According to PET-MAD-S 1.6 (machine-learned potential), a Hf substitutional on La (site 2 of 2) in La6P5S [C2/m] (substitution level 1/18) has a substitutional energy of 1.78 eV.
According to r2SCAN, TiSnS2Se2 [Imm2] has a cell volume per atom of 23.7 Å3/atom.
According to SOGGA11, Si substituting for Ge (9-fold site) in ScNi6Ge4 [P-6m2] (1 in 12) (remark: doubtful: it includes the strain energy of another functional's geometry) has a substitutional energy of -0.33 eV.
According to vdW-DF3-opt1, a S substitutional on O (site 3 of 3) in AuAgBa4O6 [Cmcm] (substitution level 1/12) has a computed maximum bandgap in the neighbourhood of the Fermi energy of 1.940 eV and a computed highest occupied to lowest unoccupied eigenvalue gap of 1.940 eV.
According to LDA, SnCrO2 [P6_3/mmc] (remark: doubtful) has a density of states within about 0.4 eV of the Fermi energy of 0.227 states/eV per atom.
According to r2SCAN, Sr2SO5 [C2] has a ⟨dNN⟩ for S of 1.604 Å and a ⟨dNN⟩ for O of 1.522 Å.
According to MACE-MPA-0 (machine-learned potential), MnCrV4 [P4/mmm] has a softest optical mode frequency at q = 0 (negative if unstable) of 115.0 cm⁻¹.
According to HSE06, the neutral Si vacancy (next to 1 Ge, 5 Mo and 3 Ti) in Mo5Ti5Ge3Si3 [Cm] (calculated in a cell of 32 atoms) has a density of states within about 0.4 eV of the Fermi energy of 0.378 states/eV per atom.
According to r2SCAN+D3(BJ), ordered Na0.5Li0.5N3 [P2/m] (remark: doubtful: it includes the strain energy of another functional's geometry) has a ΔE_mix vs. C2/m LiN3 and C2/m NaN3 of 12.37 meV per atom.
At the PBEsol+U level, a vanadium substitutional on Hf in Hf2Ba3O7 [I4/mmm] (substitution level 1/4) (remark: doubtful) shows a computed maximum bandgap in the neighbourhood of the Fermi energy of 1.558 eV.
At the PET-MAD-S 1.6+D3(BJ) (machine-learned potential) level, WMoBa6O12 [R-3] shows a bulk elastic modulus of 93 GPa.
At the LDA level, Al6GaP2As5 [Imm2] shows a computed maximum bandgap in the neighbourhood of the Fermi energy of 1.402 eV and a computed highest occupied to lowest unoccupied eigenvalue gap of 1.402 eV.
At the rev-vdW-DF2 level, a two-dimensional crystal of Sc2Sb2Se3Te3 [Cm] (1 layer thick) (remark: doubtful) shows a conduction band minimum below the vacuum level of 4.31 eV.
At the rMS-RPBEl level, Pd substituting for In in InTe [Fm-3m] (1 in 27) shows a density of states within about 0.4 eV of the Fermi energy of 0.447 states/eV per atom.
According to r2SCAN, the (110) surface of Hf3Zr2N4 [C2/m] (9.0 Å film) has a density of states within about 0.2 eV of the Fermi energy of 0.492 states/eV per atom.
At the PET-OMAD-S (machine-learned potential) level, NbRbI2Cl4 [P-1] shows a cell volume per atom of 33.2 Å3/atom.
At the HSE06 level, a (110) film of BaPdGa (about 10 Å thick (on the ordered crystal's own axes), with Ca for the outermost Ba) shows a density of states within about 0.2 eV of the Fermi energy of 0.511 states/eV per atom.
According to SCAN+rVV10, a neutral Hf vacancy (site 2 of 2) in Hf2TiGeO8 [P2] (36-atom cell, from the pure elements) (remark: doubtful: it includes the strain energy of another functional's geometry) has an E_form of 16.56 eV.
At the WC level, In2Si2O7 [C2/m] shows a computed maximum bandgap in the neighbourhood of the Fermi energy of 2.808 eV and a computed highest occupied to lowest unoccupied eigenvalue gap of 2.808 eV.
At the SCAN+rVV10 level, the (100) surface of SrPtAl2Si [I4mm] (10.5 Å film) (remark: doubtful) shows a density of states within about 0.2 eV of the Fermi energy of 0.370 states/eV per atom.
According to PBEsol, ordered Rb0.5K0.5N3 [I422] has a cell volume per atom of 17.3 Å3/atom.
At the HLE16 level, a two-dimensional crystal of WSTe shows a computed maximum bandgap in the neighbourhood of the Fermi energy of 1.139 eV and a computed highest occupied to lowest unoccupied eigenvalue gap of 1.139 eV.
At the mBEEF level, a neutral Al vacancy in In5AlP5Sb [P3m1] (48-atom cell) (remark: doubtful: the moment doesn't fit the electron count, so bands are partly filled on this k-mesh) shows a net μ_spin per cell of 1.445 μ_B and a largest on-site spin moment of 0.282 μ_B.
According to r2SCAN, Al3FeZr3Si2 [P-62m] has an a-axis lattice constant of 6.596 Å, a lattice parameter c of 3.930 Å, a volumetric mass density of 5.232 g/cm^3, a mean nearest-neighbour distance of 2.562 Å and a minimum interatomic distance of 2.506 Å.
According to PET-MAD-S 1.6 (machine-learned potential), a (11-20)-oriented surface of CdBaOPo [P6_3mc] (thickness t = 11.1 Å) has a surface energy γ of 0.39 J m⁻².
At the PBEsol level, MgCu2Zn4 [R-3m] shows a density of states within about 0.2 eV of the Fermi energy of 0.191 states/eV per atom.
According to PBEsol, a Zr substitutional on Pd in B2 AlPd [Pm-3m] (substitution level 1/16) has a density of states within about 0.4 eV of the Fermi energy of 0.426 states/eV per atom.
According to r2SCAN, a (100)-oriented surface of K2Rb2OBr2 [I4/mmm] (thickness t = 10.3 Å) has a surface energy γ of 0.22 J m⁻².
According to r2SCAN+D3(BJ)-ATM+SOC, the (110) surface of TaRu5Si4 [P4/mmm] (6.2 Å film) (remark: doubtful: it includes the strain energy of another functional's geometry) has a surface energy γ of 2.35 J m⁻².
According to r2SCAN+SOC, a (100)-oriented surface of CdCu2SiS4 [I-42m] (thickness t = 13.5 Å) has a surface energy γ of 0.92 J m⁻².
As measured, bulk Cu0.75Ni0.25 (alloy, Fm-3m) has a band gap of 0 eV (metallic, no gap). According to HISS, a (100)-oriented surface of Cu3Ni [I4/mmm] (thickness t = 7.1 Å) has a computed band gap of 0.00 eV.
According to HSE06, Zn2Cd3S2Te3 [R3m] has an a-axis lattice constant of 4.322 Å, a lattice parameter c of 53.35 Å, a volumetric mass density of 5.280 g/cm^3, a mean nearest-neighbour distance of 2.581 Å and a minimum interatomic distance of 2.330 Å.